Computed values

According to r²SCAN+rVV10, perovskite SrZrO3 ((111) film at +2% biaxial strain, space group P21/c) (remark: not checked against measurements) has a mean bond length of Sr of 2.699 Å, a shortest bond of Sr of 2.535 Å, an effective coordination number of Sr of 7.9, a largest displacement of Sr from its ideal site of 0.20 Å, a mean bond length of Zr of 2.112 Å and a shortest bond of Zr of 2.104 Å.